Calculated properties

When the Mo(110)/w-Al0.67Sc0.33N(0001)/Mo(110) capacitor in short circuit (8 cation planes thick, ordered alloy with zigzag chains of the rarer cation, bcc Mo strained to fit the film, abrupt single-domain model, with Ru in place of the metal of the electrode's first plane at its top interface, polarized away from the top interface, at the interface that the polarization points away from) is calculated with r2SCAN+rVV10 (remark: not checked against measurements; an electrode reconstructed), the distance along the interface normal from the film's last cations to the 1st electrode layer is 2.51 Å, the interface-plane rumpling on the electrode side is 0.37 Å, the areal charge density σ of the nearer electrode half from Bader analysis is 2.00 e/nm², the mean Bader charge on the outermost nitrogen atoms of the film is -1.93 e and the height of the film's outermost N atom relative to its last cation plane is 0.74 Å.